Computed values

Crystal  Symmetry  Theory  Result
RbCuF5 (rubidium copper fluoride)  P4/mmm  HSE06 hybrid DFT  calculated minimum direct band gap 2.56 eV
YF3  Cmcm  HSE06 hybrid DFT  calculated minimum direct band gap 9.97 eV; calculated Eg (with SOC) 9.86 eV
C2H12MoN6O4  P21/m  r2SCAN+rVV10  calculated minimum direct band gap 4.70 eV
Rb3Tl3AgCl8 (rubidium thallium silver chloride)  C2/m  HSE06 hybrid DFT  calculated minimum direct band gap 0.98 eV; calculated Eg (with SOC) 0.96 eV
CuV3O8 (copper vanadium oxide)  P-1  HSE06 hybrid DFT  calculated minimum direct band gap 2.58 eV
CsNp(SO4)2  P21/c  r2SCAN+U  calculated minimum direct band gap 3.02 eV; calculated Eg (with SOC) 2.84 eV
BaCeI4  C2/c  HSE06 hybrid DFT  calculated minimum direct band gap 0.88 eV
Be2Br3Cl  Cm  HSE06 hybrid DFT  calculated minimum direct band gap 6.86 eV; calculated Eg (with SOC) 6.72 eV